Computed values

When LaY2Mg6 (space group P6/mmm) is calculated with r²SCAN, the unscreened intraband plasma energy is 3.73 eV, the minimum unscreened plasma energy over polarizations is 3.09 eV, the lowest plasmon excitation energy is 11.51 eV, the −ε′/ε″ (633 nm) is 0.62, the solar-weighted absorptance of an optically thick sample is 34 % and the daylight transmission at 10 nm thickness is 30 %.